{"formula": "wurtzite ZnO", "sg": "P63mc", "case": "P on O's site, charge -1, no free-carrier scattering, 1e20 defects/cm³, averaged over directions", "xc": "HSE06 (partly with r²SCAN force constants) + T-matrix and Boltzmann transport", "remark": "the same calculation in r2SCAN missed its lab check on dopants that give free carriers; the defect's scattering is probably a little low; the change in the bonds probably reaches beyond the atoms calculated", "lattice thermal conductivity at 200 K [W/(m K)]": 56.7, "lattice thermal conductivity at 400 K [W/(m K)]": 27.8, "lattice thermal conductivity at 600 K [W/(m K)]": 18.1}
{"formula": "zinc-blende gallium monoarsenide", "sg": "F-43m", "case": "Ag at the Ga position (AgGa), charge -2, no free-carrier scattering, 1e20 defects/cm³", "xc": "r²SCAN + T-matrix and Boltzmann transport", "remark": "this method missed its lab check on dopants that give free carriers; the defect's scattering is probably a little low", "lattice thermal conductivity at 200 K [W/(m K)]": 33.7, "lattice thermal conductivity at 400 K [W/(m K)]": 18.9, "lattice thermal conductivity at 600 K [W/(m K)]": 13.2}
{"formula": "IGZO", "sg": "R3m", "case": "Li at the Zn position (LiZn), ordered model, charge -1, no free-carrier scattering, 1e20 defects/cm³, averaged over directions", "xc": "PBEsol (partly with r²SCAN force constants) + T-matrix and Boltzmann transport", "remark": "the same calculation in r2SCAN missed its lab check on dopants that give free carriers; the defect's scattering is probably a little low; the real, disordered material conducts heat much less well", "lattice thermal conductivity at 200 K [W/(m K)]": 34.9, "lattice thermal conductivity at 400 K [W/(m K)]": 15.0, "lattice thermal conductivity at 600 K [W/(m K)]": 9.51}
{"formula": "wurtzite gallium mononitride", "sg": "P63mc", "case": "Cl at the N position (ClN), charge +2, no free-carrier scattering, 1e20 defects/cm³, averaged over directions", "xc": "r²SCAN + T-matrix and Boltzmann transport", "remark": "this method missed its lab check on dopants that give free carriers; the defect's scattering is probably a little low", "lattice thermal conductivity at 200 K [W/(m K)]": 182, "lattice thermal conductivity at 400 K [W/(m K)]": 92.7, "lattice thermal conductivity at 600 K [W/(m K)]": 65.8}
{"formula": "zinc-blende Ge0.5Si0.5", "case": "Nb at the Ge position (NbGe), ordered model, charge +1, Nb relaxed off the site, no free-carrier scattering, 1e20 defects/cm³", "xc": "HSE06 (partly with r²SCAN force constants) + T-matrix and Boltzmann transport", "remark": "the same calculation in r2SCAN missed its lab check on dopants that give free carriers; from a small supercell, whose images affect the defect strongly; the real, disordered material conducts heat much less well", "lattice thermal conductivity at 200 K [W/(m K)]": 65.0, "lattice thermal conductivity at 400 K [W/(m K)]": 38.5, "lattice thermal conductivity at 600 K [W/(m K)]": 29.4}
{"formula": "wurtzite indium mononitride", "sg": "P63mc", "case": "Sb at the In position (SbIn), charge +2, no free-carrier scattering, 1e20 defects/cm³, averaged over directions", "xc": "HSE06 (partly with r²SCAN force constants) + T-matrix and Boltzmann transport", "remark": "the same calculation in r2SCAN missed its lab check on dopants that give free carriers; the defect's scattering is probably a little low", "lattice thermal conductivity at 200 K [W/(m K)]": 131, "lattice thermal conductivity at 400 K [W/(m K)]": 64.6, "lattice thermal conductivity at 600 K [W/(m K)]": 42.8}
{"formula": "4H-carborundum", "case": "Mn at the Si position (MnSi), 4H polytype, quasi-cubic (k) Si site, charge +1, 2 unpaired electrons, no free-carrier scattering, 1e20 defects/cm³, averaged over directions", "xc": "PBEsol (partly with r²SCAN force constants) + T-matrix and Boltzmann transport", "remark": "the same calculation in r2SCAN missed its lab check on dopants that give free carriers; the defect's scattering is probably a little low; leaves out scattering by the defect's spin or reorientation; from a small supercell, whose images affect the defect strongly", "lattice thermal conductivity at 200 K [W/(m K)]": 402, "lattice thermal conductivity at 400 K [W/(m K)]": 161, "lattice thermal conductivity at 600 K [W/(m K)]": 107}
{"formula": "w-aluminium nitride", "case": "B at the N position (BN), charge +4, B relaxed off the site, like an interstitial beside a vacancy, no free-carrier scattering, 1e20 defects/cm³, averaged over directions", "xc": "PBEsol (partly with r²SCAN force constants) + T-matrix and Boltzmann transport", "remark": "the same calculation in r2SCAN missed its lab check on dopants that give free carriers; the defect's scattering is probably a little low", "lattice thermal conductivity at 200 K [W/(m K)]": 141, "lattice thermal conductivity at 400 K [W/(m K)]": 79.7, "lattice thermal conductivity at 600 K [W/(m K)]": 59.5}
{"formula": "alpha-aluminum(III) oxide", "case": "Co at the Al position (CoAl), neutral, 1e20 defects/cm³, averaged over directions", "xc": "PBEsol (partly with r²SCAN force constants) + T-matrix and Boltzmann transport", "remark": "the same calculation in r2SCAN missed its lab check", "lattice thermal conductivity at 200 K [W/(m K)]": 62.0, "lattice thermal conductivity at 400 K [W/(m K)]": 23.8, "lattice thermal conductivity at 600 K [W/(m K)]": 15.3}
{"formula": "rutile tin(IV) oxide", "sg": "P42/mnm", "case": "C at the Sn position (CSn), neutral, C relaxed off the site, like an interstitial beside a vacancy, 1e20 defects/cm³, averaged over directions", "xc": "HSE06 (partly with r²SCAN force constants) + T-matrix and Boltzmann transport", "remark": "the same calculation in r2SCAN missed its lab check", "lattice thermal conductivity at 200 K [W/(m K)]": 31.9, "lattice thermal conductivity at 400 K [W/(m K)]": 19.2, "lattice thermal conductivity at 600 K [W/(m K)]": 14.0}
{"formula": "zinc-blende aluminum monophosphide", "sg": "F-43m", "case": "As at the P position (AsP), neutral, 1e20 defects/cm³", "xc": "HSE06 (partly with r²SCAN force constants) + T-matrix and Boltzmann transport", "remark": "the same calculation in r2SCAN missed its lab check", "lattice thermal conductivity at 200 K [W/(m K)]": 91.4, "lattice thermal conductivity at 400 K [W/(m K)]": 48.2, "lattice thermal conductivity at 600 K [W/(m K)]": 33.0}
{"formula": "cubic zinc monoselenide", "case": "Mg at the Zn position (MgZn), neutral, 1e20 defects/cm³", "xc": "HSE06 (partly with r²SCAN force constants) + T-matrix and Boltzmann transport", "remark": "the same calculation in r2SCAN missed its lab check", "lattice thermal conductivity at 200 K [W/(m K)]": 25.0, "lattice thermal conductivity at 400 K [W/(m K)]": 11.7, "lattice thermal conductivity at 600 K [W/(m K)]": 7.26}
{"formula": "diamond cubic elemental silicon", "case": "Li in an interstitial position (Li(i)), charge +1, no free-carrier scattering, 1e20 defects/cm³", "xc": "PBEsol (partly with r²SCAN force constants) + T-matrix and Boltzmann transport", "remark": "the same calculation in r2SCAN missed its lab check on dopants that give free carriers", "lattice thermal conductivity at 200 K [W/(m K)]": 192, "lattice thermal conductivity at 400 K [W/(m K)]": 79.8, "lattice thermal conductivity at 600 K [W/(m K)]": 50.2}
{"formula": "α-gallium sesquioxide", "case": "Mg at the Ga position (MgGa), charge -1, no free-carrier scattering, 1e20 defects/cm³, averaged over directions", "xc": "HSE06 (partly with r²SCAN force constants) + T-matrix and Boltzmann transport", "remark": "the same calculation in r2SCAN missed its lab check on dopants that give free carriers; the defect's scattering is probably a little low", "lattice thermal conductivity at 200 K [W/(m K)]": 23.8, "lattice thermal conductivity at 400 K [W/(m K)]": 10.3, "lattice thermal conductivity at 600 K [W/(m K)]": 6.80}
{"formula": "zinc-blende InP", "sg": "F-43m", "case": "N on P's site, neutral, 1e20 defects/cm³", "xc": "HSE06 (partly with r²SCAN force constants) + T-matrix and Boltzmann transport", "remark": "the same calculation in r2SCAN missed its lab check", "lattice thermal conductivity at 200 K [W/(m K)]": 68.7, "lattice thermal conductivity at 400 K [W/(m K)]": 34.6, "lattice thermal conductivity at 600 K [W/(m K)]": 22.2}
{"formula": "aluminium antimonide", "sg": "F-43m", "xc": "PBEsol (partly with r²SCAN force constants) + Boltzmann transport (3- and 4-phonon and isotope scattering)", "remark": "only informally compared with measurements", "lattice thermal conductivity at 200 K [W/(m K)]": 68.7, "lattice thermal conductivity at 300 K [W/(m K)]": 40.8, "lattice thermal conductivity at 400 K [W/(m K)]": 28.1, "lattice thermal conductivity at 600 K [W/(m K)]": 16.7, "measured": "thermal conductivity 0.57 W/(cm K) (300 K, lattice part)"}
{"formula": "β-Si3N4", "sg": "P63/m", "case": "H on N's site, 2c (on the threefold axis) N site, charge +2, no free-carrier scattering, 1e20 defects/cm³, averaged over directions", "xc": "HSE06 (partly with r²SCAN force constants) + T-matrix and Boltzmann transport", "remark": "the same calculation in r2SCAN missed its lab check on dopants that give free carriers; the defect's scattering is probably a little low; this method makes the pure crystal's conductivity far too high; rough, as a distortion around the defect is nearly unstable", "lattice thermal conductivity at 200 K [W/(m K)]": 135, "lattice thermal conductivity at 400 K [W/(m K)]": 73.3, "lattice thermal conductivity at 600 K [W/(m K)]": 51.9}
{"formula": "BN", "sg": "F-43m", "case": "interstitial As, charge +3, no free-carrier scattering, 1e20 defects/cm³", "xc": "r²SCAN + T-matrix and Boltzmann transport", "remark": "this method missed its lab check on dopants that give free carriers; the defect's scattering is probably a little low", "lattice thermal conductivity at 200 K [W/(m K)]": 346, "lattice thermal conductivity at 400 K [W/(m K)]": 195, "lattice thermal conductivity at 600 K [W/(m K)]": 173}
{"formula": "3C-gallium monophosphide", "case": "Co at the Ga position (CoGa), charge -1, 3 unpaired electrons, no free-carrier scattering, 1e20 defects/cm³", "xc": "PBEsol (partly with r²SCAN force constants) + T-matrix and Boltzmann transport", "remark": "the same calculation in r2SCAN missed its lab check on dopants that give free carriers; the defect's scattering is probably a little low; leaves out scattering by the defect's spin or reorientation; the change in the bonds probably reaches beyond the atoms calculated", "lattice thermal conductivity at 200 K [W/(m K)]": 121, "lattice thermal conductivity at 400 K [W/(m K)]": 55.3, "lattice thermal conductivity at 600 K [W/(m K)]": 34.0}
{"formula": "germanium-I", "case": "C in an interstitial position (C(i)), charge +1, 1 unpaired electron, no free-carrier scattering, 1e20 defects/cm³", "xc": "r²SCAN + T-matrix and Boltzmann transport", "remark": "this method missed its lab check on dopants that give free carriers; leaves out scattering by the defect's spin or reorientation; rough, as its electronic state depends on the k-points", "lattice thermal conductivity at 200 K [W/(m K)]": 47.6, "lattice thermal conductivity at 400 K [W/(m K)]": 27.5, "lattice thermal conductivity at 600 K [W/(m K)]": 19.6}
{"formula": "monoclinic zirconium(IV) oxide", "sg": "P21/c", "case": "N at the O position (NO), threefold O site, charge -1, no free-carrier scattering, 1e20 defects/cm³, averaged over directions", "xc": "HSE06 (partly with r²SCAN force constants) + T-matrix and Boltzmann transport", "remark": "the same calculation in r2SCAN missed its lab check on dopants that give free carriers; the defect's scattering is probably a little low; the host's anharmonic force constants fit less well than usual", "lattice thermal conductivity at 200 K [W/(m K)]": 17.6, "lattice thermal conductivity at 400 K [W/(m K)]": 8.06, "lattice thermal conductivity at 600 K [W/(m K)]": 5.54}
{"formula": "magnesium monoxide", "sg": "Fm-3m", "case": "C at the O position (CO), charge -2, no free-carrier scattering, 1e20 defects/cm³", "xc": "PBEsol (partly with r²SCAN force constants) + T-matrix and Boltzmann transport", "remark": "the same calculation in r2SCAN missed its lab check on dopants that give free carriers; the defect's scattering is probably a little low", "lattice thermal conductivity at 200 K [W/(m K)]": 69.8, "lattice thermal conductivity at 400 K [W/(m K)]": 33.9, "lattice thermal conductivity at 600 K [W/(m K)]": 22.0}
{"formula": "diamond (carbon)", "case": "Te at a substitutional site (TeC), charge +2, no free-carrier scattering, 1e20 defects/cm³", "xc": "PBEsol (partly with r²SCAN force constants) + T-matrix and Boltzmann transport", "remark": "the same calculation in r2SCAN missed its lab check on dopants that give free carriers; from a small supercell, whose images affect the defect strongly", "lattice thermal conductivity at 200 K [W/(m K)]": 610, "lattice thermal conductivity at 400 K [W/(m K)]": 441, "lattice thermal conductivity at 600 K [W/(m K)]": 400}
{"formula": "zinc-blende boron monoarsenide", "case": "Sb at the As position (SbAs), neutral, 1e20 defects/cm³", "xc": "r²SCAN + T-matrix and Boltzmann transport", "remark": "this method missed its lab check", "lattice thermal conductivity at 200 K [W/(m K)]": 296, "lattice thermal conductivity at 400 K [W/(m K)]": 188, "lattice thermal conductivity at 600 K [W/(m K)]": 144}